Computed values

NZr(20-21) surface [P6_3/mmc, No. 194] by r2SCAN meta-GGA -> surface energy 2.2 J/m2
CoFeLiMg2S5 [C2, No. 5] by r2SCAN meta-GGA -> net moment 0.2 μB/atom
AlRu3Sb4 [P4/nmm, No. 129] by r2SCAN+rVV10 -> volume 19 Å³/atom
FeO6Sb2Sc [R3, No. 146] by r2SCAN+U+rVV10 -> energy of formation -2.1 eV/atom